## titanium disilicide/β-Ga₂O₃(001) stack
r2SCAN with HSE06 band edges results
remark: this method failed its lab check
Schottky barrier to the conduction band: -0.02 eV
Schottky barrier to the valence band: 4.20 eV

## dicobalt silicide (001) contact on rhombohedral germanium telluride (112̄0)
r2SCAN+rVV10 with HSE06 band edges results
remark: this method failed a lab check: a barrier's change between two metals on one substrate
Schottky barrier to the conduction band: 0.56 eV

## NiGa/aluminum nitride (0001) stack
r2SCAN with HSE06 band edges results
remark: this method failed its lab check
Schottky barrier to the conduction band: 2.74 eV
Schottky barrier to the valence band: 2.86 eV

## 4H-SiC–Hf₀.₉Tm₀.₁O₁.₉₅ interface
r2SCAN with hybrid band edges results
remark: a learned potential made the glass; this method failed a lab check: barrier for electrons; 4f levels left out
CBO (Hf₀.₉Tm₀.₁O₁.₉₅ relative to 4H-SiC): 0.715 eV

## cobalt monosilicide (110) contact on dysprosium oxide (110)
r2SCAN+rVV10 with HSE06 band edges results
remark: this method failed a lab check: a barrier's change between two metals on one substrate; 4f levels left out
Schottky barrier to the conduction band: 1.62 eV
Schottky barrier to the valence band: 3.87 eV

## lanthanum/indium arsenide (001) stack
r2SCAN with HSE06 band edges results
remark: this method failed a lab check: a barrier's change between two contacts on one III–V crystal; this method failed a lab check: a barrier's change between two nitrides or other such compounds on Si or Ge
Schottky barrier to the conduction band: -0.83 eV
Schottky barrier to the valence band: 1.08 eV

## magnesium diboride/InGaAs₂(110) stack
r2SCAN with HSE06 band edges results
remark: this method failed its lab check
Schottky barrier to the conduction band: -0.04 eV
Schottky barrier to the valence band: 0.55 eV

## Te_Si substitutional impurity at the NiSi(001)∥Si(001) interface, 1.12×10¹⁴ per cm²
DFT (r2SCAN) results
remark: a nearly equal site gives another shift; an idealized interface; this method failed its lab check
electron SBH: 0.51 eV
barrier height for hole injection from the contact: 0.27 eV

## HoMg(111) contact on cesium hexafluorogermanate (111)
r2SCAN+rVV10 with HSE06 band edges results
remark: this method failed a lab check: a barrier's change between two metals on one substrate; 4f levels left out
Schottky barrier to the conduction band: 0.17 eV
Schottky barrier to the valence band: 8.63 eV

## Ir(111) on ZnWO4(010) (wolframite structure)
r2SCAN+rVV10 with HSE06 band edges results
Schottky barrier to the conduction band: 0.92 eV

## iron(110) contact on lanthanum chromite (100)
r2SCAN+rVV10 with HSE06 band edges results
remark: this method failed a lab check: a barrier's change between two metals on one substrate
Schottky barrier to the conduction band: 1.70 eV
Schottky barrier to the valence band: 2.71 eV

## platinum(111) coating on Ca-terminated calcium stannate (010)
r2SCAN+rVV10 with HSE06 band edges results
Schottky barrier to the conduction band: 1.28 eV

## platinum ditelluride/AlGaN₂(0001̄) stack
r2SCAN with HSE06 band edges results
remark: this method failed its lab check
Schottky barrier to the conduction band: 2.58 eV
Schottky barrier to the valence band: 1.60 eV

## ditantalum boride/SiGe(001) stack
r2SCAN with HSE06 band edges results
remark: this method failed its lab check
Schottky barrier to the conduction band: 0.54 eV
Schottky barrier to the valence band: 0.49 eV

## iron(110) coating on La-terminated lanthanum oxyorthosilicate (010)
r2SCAN+rVV10 with HSE06 band edges results
Schottky barrier to the conduction band: 2.21 eV

## LaPb₃(111) contact on cadmium bromide (0001) [4H polytype]
r2SCAN+rVV10 with HSE06 band edges results
remark: this method failed a lab check: a barrier's change between two metals on one substrate
Schottky barrier to the conduction band: 0.03 eV
Schottky barrier to the valence band: 3.86 eV